Simulation summary

Formula  System  Method  Remark  Energy relative to the starting structure at path length s = 0.34 Å [meV per 5-atom cell]  Energy relative to the starting structure at path length s = 0.69 Å [meV per 5-atom cell]  Energy relative to the starting structure at path length s = 1.03 Å [meV per 5-atom cell]  Energy relative to the starting structure at path length s = 1.38 Å [meV per 5-atom cell]  Energy relative to the starting structure at path length s = 1.84 Å [meV per 5-atom cell]  Energy relative to the starting structure at path length s = 2.17 Å [meV per 5-atom cell]
single-layer α-In2Se3-structured Al2Se2Te with atomic planes Se/Al/Se/Al/Te from the bottom up  polar form with its fourfold metal at the bottom, uniform polarization reversal at fixed lattice, starting from fourfold metal below and sixfold above, s = path length over all atoms  r2SCAN+rVV10  not checked against measurements  10.7  36.7  72.0  112.7  168.6  217.4